r2SCAN meta-GGA run on AuCu6Pd in P4/mmm finished: average interband contribution to Im(ε) in the 800–2500 nm range = 44